{"compound": "Y2ScNi2", "space_group": "C2/m", "method": "DFT (r2SCAN)", "net spin moment [μB/atom]": 0.00}
{"compound": "TiCuAuIn", "space_group": "F-43m", "method": "DFT (r2SCAN)", "net spin moment [μB/atom]": 0.00}
{"compound": "Li3CrPu3S8", "space_group": "R-3m", "method": "DFT (r2SCAN)", "net spin moment [μB/atom]": 0.00}
{"compound": "HfNbTe4", "space_group": "C2/m", "method": "r2SCAN+rVV10", "net spin moment [μB/atom]": 0.09}
{"compound": "Hf4Fe3Zn", "space_group": "P4/mmm", "method": "DFT (r2SCAN)", "net spin moment [μB/atom]": 0.06}
{"compound": "Sc3TiIn4", "space_group": "P4/mmm", "method": "DFT (r2SCAN)", "net spin moment [μB/atom]": 0.07}
{"compound": "monoclinic CeTaO4", "method": "r2SCAN+U", "net spin moment [μB/atom]": 0.17}
{"compound": "Li4NiV3(PO4)4", "space_group": "Pm", "method": "r2SCAN+U", "net spin moment [μB/atom]": 0.04}